amorphous InGaZnO4 of low density (5.53 g/cm³), Ga atom (bonded to 4 O; 3.23 Å from the defect) at interstitial H (charge -1; as H on metal; nearest metals In at 1.9 Å, In at 2.0 Å, Zn at 2.2 Å, Ga at 3.2 Å and Zn at 3.3 Å) by LAK on r²SCAN geometries (remark: such values missed their lab check; a learned potential made the glass; usually not the lowest form at this charge) → ⁷¹Ga C_Q -10.3 MHz
amorphous In-Ga oxide (In:Ga = 1:1), Ga atom (bonded to 4 O; 3.94 Å from the defect) at an O vacancy (charge 0; the missing O was bonded to 2 In and 1 Ga; nearest metals In at 1.6 Å, In at 1.8 Å, Ga at 2.2 Å, Ga at 3.6 Å and Ga at 3.7 Å) by r2SCAN (remark: such values missed their lab check; a learned potential made the glass) → ⁷¹Ga C_Q 6.9 MHz, EFG asymmetry parameter η 0.52
amorphous In-Ga-Zn-O (In:Ga:Zn = 2:1:1), Ga atom (bonded to 4 O at 1.82 to 1.88 Å), quenched, defect-free, sample ID 7 by r2SCAN (remark: such values missed their lab check; a learned potential made the glass) → ⁷¹Ga C_Q 10.9 MHz, EFG asymmetry parameter η 0.70
amorphous In-Ga-Zn-O (In:Ga:Zn = 4:2:3), Ga atom (bonded to 4 O at 1.81 to 1.87 Å) (the lower in coupling of 2 such), quenched, defect-free, sample ID 1 by LAK on r²SCAN geometries (remark: such values missed their lab check; a learned potential made the glass; the sign means little, as η is near 1) → ⁷¹Ga C_Q -12.7 MHz
amorphous Ga2O3, Ga atom (bonded to 5 O at 1.92 to 2.06 Å), defect-free, quenched sample 2 by HSE06 on r²SCAN geometries (remark: such values missed their lab check; a learned potential made the glass; the sign means little, as η is near 1) → ⁷¹Ga C_Q 12.1 MHz
amorphous In-Ga-Zn-O (In:Ga:Zn = 2:3:1), Ga atom (bonded to 5 O; 2.56 Å from the defect) at interstitial H (charge -1; as H on metal; nearest metals Zn at 1.6 Å, Ga at 2.6 Å, Ga at 2.7 Å, Ga at 3.1 Å and Ga at 3.1 Å) by r2SCAN (remark: such values missed their lab check; a learned potential made the glass; usually not the lowest form at this charge) → ⁷¹Ga C_Q -17.4 MHz, EFG asymmetry parameter η 0.13
amorphous In-Ga-Zn-O (In:Ga:Zn = 1:2:1), Ga atom (bonded to 4 O; 2.78 Å from the defect) at interstitial H (charge +1; as a hydroxyl; nearest metals Ga at 2.4 Å, Zn at 2.7 Å, In at 2.7 Å, Ga at 2.8 Å and In at 3.0 Å) by HSE06 on r²SCAN geometries (remark: such values missed their lab check; a learned potential made the glass) → ⁷¹Ga C_Q 15.1 MHz
amorphous In-Ga-Zn-O (In:Ga:Zn = 1:4:1), Ga atom (with a share of the trapped electrons; neighbours O at 1.90, 1.90 and 1.91 Å; nearest metal Ga at 2.46 Å; 1.57 Å from the defect) at an O vacancy (charge 0; the missing O was bonded to 1 In and 2 Ga; nearest metals Ga at 1.3 Å, Ga at 1.6 Å, In at 2.2 Å, In at 3.4 Å and Ga at 3.4 Å) by HSE06 on r²SCAN geometries (remark: such values missed their lab check; a learned potential made the glass; the sign means little, as η is near 1) → ⁷¹Ga C_Q 19.9 MHz, EFG asymmetry parameter η 0.88
amorphous In-Ga-Zn-O (In:Ga:Zn = 1:3:2), Ga atom (bonded to 4 O; 2.53 Å from the defect) at an O vacancy (charge +2; the missing O was bonded to 1 In, 1 Ga and 1 Zn; nearest metals In at 2.2 Å, Ga at 2.5 Å, Zn at 2.7 Å, Zn at 3.0 Å and Ga at 3.8 Å) by LAK on r²SCAN geometries (remark: such values missed their lab check; a learned potential made the glass; includes a lasting rearrangement of the glass; the sign means little, as η is near 1) → ⁷¹Ga C_Q 19.1 MHz
amorphous In-Ga-Zn-O (In:Ga:Zn = 3:1:2), Ga atom (bonded to 4 O and 1 H; to 5 O without the defect; 2.00 Å from the defect) at an O vacancy holding two H (charge +2; as one H on metal and a hydroxyl; the missing O was bonded to 1 In, 1 Ga and 2 Zn; nearest metals Zn at 1.7 Å, Ga at 2.0 Å, Zn at 2.1 Å, In at 3.0 Å and Ga at 3.4 Å) by LAK on r²SCAN geometries (remark: such values missed their lab check; a learned potential made the glass; includes a lasting rearrangement of the glass) → ⁷¹Ga C_Q 21.7 MHz
amorphous In-Ga-Zn oxide (In:Ga:Zn = 1:1:2), Ga atom (bonded to 4 O at 1.83 to 1.85 Å), defect-free, quenched sample 3 by r²SCAN with semicore states (remark: such values missed their lab check; a learned potential made the glass) → ⁷¹Ga C_Q 7.4 MHz
amorphous InGaO_x (In/Ga = 2/1), Ga atom (bonded to 5 O; to 6 O without the defect; 2.09 Å from the defect) at an O vacancy (charge +2; the missing O was bonded to 3 In and 1 Ga; nearest metals Ga at 2.1 Å, In at 2.2 Å, In at 2.6 Å, In at 2.6 Å and Ga at 3.3 Å) by LAK on r²SCAN geometries (remark: such values missed their lab check; a learned potential made the glass) → ⁷¹Ga C_Q -16.4 MHz